Computed values

When a free-standing (110) film of 6 cation layers cut from rutile (P42/mnm) TiO2 (2×1 cell, bare, doped with 2 Sm for Ti and 1 O vacancy per 38 Å² cell, dopants in the outermost cation layer) is calculated with r2SCAN+rVV10 (remark: not checked against measurements; includes a lasting rearrangement of the host), the average ECN of Sm is 6.2, the average bond length d_avg at the Sm site is 2.330 angstrom, the average net Bader charge per Sm atom is 2.13 e, the shortest Sm–Sm distance is 3.19 angstrom, the minimum Sm–oxygen vacancy separation is 1.49 angstrom and the average change in bond vectors far from the dopants is 0.03 angstrom.